Computed values

Q: What does PBEsol+SOC give for Sc4FeCo3 (space group P4/mmm, No. 123) (remark: doubtful)?
A: The average DOS within approximately ±0.2 eV of the Fermi level is 0.661 states/eV per atom.

Q: What does PET-OMat-S (machine-learned potential) give for Co3Ge (space group Pm-3m, No. 221)?
A: The speed of sound (longitudinal, polycrystalline) is 5.108 km s⁻¹, the polycrystalline transverse sound velocity is 2.388 km s⁻¹ and the θD^el is 356.1 K.

Task: estimate the WC result for MgAl2SnO6 (space group P-3m1, No. 164).
Answer: calculated band-gap energy 0.19 eV

Task: estimate the r2SCAN+rVV10 result for Sr4Ru2CoNiSi4 (space group Fmm2, No. 42).
Answer: average volume per atom 23.7 A^3/atom